Simulation summary

Task: estimate the DFT (r2SCAN) result for Ba2RhIn2 (#12).
Answer: absorption of a small sphere in water (400 to 700 nm) 25 μm²/μm³ and absorption of a small sphere in water (700 to 1350 nm) 6.9 μm²/μm³

Task: estimate the r²SCAN+rVV10 result for Ba2NiBi5 (#107).
Answer: field gradient Vzz (Ba) 4.69 ×10²¹ V/m², field gradient's asymmetry (Ba) 0.32, quadrupole coupling size (Ba) 26.8 MHz, highest NQR line (Ba) 13.6 MHz, field gradient Vzz (Ni) -2.09 ×10²¹ V/m² and field gradient's asymmetry (Ni) 0.00

Task: estimate the DFT (r2SCAN) result for Ho2In (#194).
Answer: electrons per atom (filled shells, Ho 5d) 2.0, band centre from the Fermi level (filled shells, Ho 5d) -1.54 eV, electrons per atom (filled shells, In 5s) 1.1, band centre from the Fermi level (filled shells, In 5s) -5.82 eV, electrons per atom (filled shells, In 5p) 2.5 and band centre from the Fermi level (filled shells, In 5p) -1.80 eV

Task: estimate the DFT (r2SCAN) result for HgPd3O6 (#65).
Answer: electrons per atom (filled shells, Hg 5d) 9.9, band centre from the valence band top (filled shells, Hg 5d) -5.77 eV, electrons per atom (filled shells, Pd 4d) 8.1, band centre from the valence band top (filled shells, Pd 4d) -3.99 eV, electrons per atom (filled shells, O 2p) 4.9 and band centre from the valence band top (filled shells, O 2p) -4.36 eV

Task: estimate the DFT (r2SCAN) result for NiSbTe (#31).
Answer: colour CIELAB (L*) 80, colour CIELAB (a*) -2, colour CIELAB (b*) 1 and colour CIELAB (C*) 2

Task: estimate the DFT (r2SCAN) result for Y5Zn2Sn (#140).
Answer: interband ε2 (3 eV) 7.9 and interband ε2 (5 eV) 7.3

Q: What does DFT (r2SCAN) give for LaZrAu2Ga2 (#187)?
A: The mean interband ε2 from 800 to 2500 nm is 22.

Q: What does DFT (r2SCAN) give for ordered Ba0.5Ca2.5Mg (#71)?
A: The formation energy is 0.02 eV per atom.

Task: estimate the DFT (r2SCAN) result for YCu2Al2 (#139).
Answer: plasma frequency 6.17 eV, rms Fermi velocity 7.40 ×10⁵ m/s, resistivity times mean free path 9.93 ×10⁻¹⁶ Ω m², lowest plasma frequency 5.52 eV, highest plasma frequency 6.46 eV and resistivity times mean free path along best axis 8.98 ×10⁻¹⁶ Ω m²

Q: What does DFT (r2SCAN) give for AgIn2Sn (#164)?
A: The interband ε2 (0.5 eV) is 112, the interband ε2 (0.75 eV) is 59, the interband ε2 (1 eV) is 42, the interband ε2 (1.25 eV) is 48, the interband ε2 (1.5 eV) is 33 and the interband ε2 (2 eV) is 14.

Task: estimate the r²SCAN+rVV10 result for Hg3GeS2F6 (#164).
Answer: energy above hull 55 meV/atom, cohesive energy 3.16 eV/atom, density 6.62 g/cm³ and formation energy with spin-orbit coupling -1.681 eV/atom

Task: estimate the r²SCAN+rVV10 result for Cs2GdYTe4 (#164).
Answer: electrons per atom (filled shells, Te 5s) 1.7, band centre from the valence band top (filled shells, Te 5s) -10.08 eV, electrons per atom (filled shells, Te 5p) 4.8 and band centre from the valence band top (filled shells, Te 5p) -1.52 eV